Computed values

Crystal, System, Method, Remark, "Monolayer thickness (top atom of the uncoated surface to top atom of the molecules, excluding H) [Å]"
"(100)-oriented silicon (2x1 reconstruction, each dimer atom passivated by one hydrogen atom)", "ordered monolayer of the alkene C14H12 (Si-H* + R-CH=CH2 → Si-CH2CH2R*, R = biphenyl-4-yl), packing density 3.38 molecules/nm², 2 per supercell", rev-vdW-DF2, this kind of calculation missed its lab check, 9.1
bare Cu(111), "ordered monolayer of the carboxylic acid C13H26O2 (R-COOH → RCOO* + ½ H2, R = dodecyl), 5.21 molecules per nm², 2 per cell", rev-vdW-DF2, this kind of calculation missed its lab check, 16.5
bare m-HfO2(-111) surface, "ordered monolayer of the amine C10H6F17N (R-NH2 → RNH2*, R = 1H,1H,2H,2H-perfluorodecyl), packing density 2.29 molecules/nm², 1 per supercell", rev-vdW-DF2, this kind of calculation missed its lab check, 9.1
(110) face of bare tungsten, "ordered monolayer of the thiol C10H5F17S (R-SH → RS* + ½ H2, R = 1H,1H,2H,2H-perfluorodecyl), packing density 3.54 molecules/nm², 1 per supercell", rev-vdW-DF2, this kind of calculation missed its lab check, 14.5